Calculated properties

According to SevenNet-0+D3(BJ) (machine-learned potential), ordered Ga0.5Al0.5Sb0.25As0.75 in #8 has a bulk modulus K of 62 GPa.
According to PET-MAD-S 1.6 (machine-learned potential), Ta2W2Mo in I4mm has a bulk modulus K of 187 GPa.
According to MACE-MPA-0 (machine-learned potential), CuAl4 in #12 has a bulk modulus K of 85 GPa.
At the PBE level, K5AuSb2 in #166 shows a bulk modulus K of 17 GPa.
At the MACE-MPA-0 (machine-learned potential) level, ScInGe2O7 in #5 (remark: doubtful: the cell is unstable against strain in DFT) shows a bulk modulus K of 134 GPa.
According to PBE, ordered Al0.5Ga0.5N in #166 has a bulk modulus K of 232 GPa.
At the PBEsol level, RuNiSi2 in #4 shows a bulk modulus K of 233 GPa.
At the PET-OMat-S (machine-learned potential) level, TaVN2 in #174 shows a bulk modulus K of 288 GPa.
According to PBE, K2O in P-3 has a bulk modulus K of 22 GPa.
At the MACE-MPA-0 (machine-learned potential) level, HfNb2MnP2 in #31 shows a bulk modulus K of 157 GPa.
At the PET-OMat-S (machine-learned potential) level, ScTiC2 in #166 shows a bulk modulus K of 193 GPa.
At the MACE-MPA-0 (machine-learned potential) level, scandium orthotantalate in #4 shows a bulk modulus K of 203 GPa.
At the PBE level, NaCuCl2 in P3m1 shows a bulk modulus K of 27 GPa.
According to PBEsol, Co2PtNi in #47 has a bulk modulus K of 244 GPa.
According to SevenNet-0 (machine-learned potential), Ta2NbAl9 in #12 has a bulk modulus K of 128 GPa.
At the MACE-MPA-0 (machine-learned potential) level, Ga6PN5 in P31m shows a bulk modulus K of 115 GPa.
According to MACE-MPA-0 (machine-learned potential), FeCoPdNi in #47 has a bulk modulus K of 181 GPa.
At the PBEsol level, ordered GeTe0.75S0.25 in #221 shows a bulk modulus K of 60 GPa.
According to PET-MAD-S 1.6 (machine-learned potential), ordered In0.75Ga0.25Sb0.75P0.25 in #160 has a bulk modulus K of 48 GPa.
According to GFN1-xTB (tight binding), Mo3SeS5 in #8 (remark: doubtful: it relaxed to a cell whose proportions differ from the given one's by over 8%) has a bulk modulus K of 52 GPa.
According to r2SCAN, K5Sr2P3 in I4/mmm has a bulk modulus K of 22 GPa.
According to PBEsol, InGa2Al3P3As3 in Cm has a bulk modulus K of 75 GPa.
At the PBE+D3(BJ) level, ordered Ta0.5Nb0.5SeTe in #187 shows a bulk modulus K of 44 GPa.
At the SevenNet-l3i5 (machine-learned potential) level, Sc4O3Se3 in #155 shows a bulk modulus K of 97 GPa.
According to PET-OMat-S (machine-learned potential), Zr2Ti2C3N in R3m has a bulk modulus K of 228 GPa.
According to PBEsol, Cu3Ru in Pm-3m has a bulk modulus K of 201 GPa.
According to PBEsol, rock-salt strontium monoselenide in #225 has a bulk modulus K of 45 GPa. Measurements on it find a bulk modulus of 43 GPa (NaCl type, mean cation polyhedral modulus, equals crystal's by symmetry).
According to MACE-MPA-0 (machine-learned potential), ordered Hf0.5Zr0.5SnSi2O8 in #115 has a bulk modulus K of 201 GPa.
According to PBEsol, ordered In0.5Al1.5BP3 in #8 has a bulk modulus K of 96 GPa.
According to MACE-MPA-0 (machine-learned potential), TiAl2GaO6 in #146 has a bulk modulus K of 201 GPa.
According to PET-OMat-S+D3(BJ) (machine-learned potential), ordered MoTe0.75S1.25 in #8 has a bulk modulus K of 57 GPa.
According to PBEsol, germanium has a bulk modulus K of 68 GPa. When it is measured, the bulk modulus is 75.2 GPa (diamond, 300 K).